Simulation summary

AgBaF5(001) surface (#2), 7.6 Å film; AM05 (remark: doubtful: it includes the strain energy of another functional's geometry); E_surf: 0.15 J m-2
Sc3CoAg2 (Cmmm), (010) surface, 6.8 Å film; HSE12s (remark: doubtful: it includes the strain energy of another functional's geometry); E_surf: 1.45 J m-2
PtGeTe (P213), (001) surface, 6.3 Å film; HSE06 (remark: doubtful: it includes the strain energy of another functional's geometry); E_surf: 0.72 J m-2
Sn6Ru4Ce(001) surface (#121), 9.7 Å film; HSE06; E_surf: 1.49 J m-2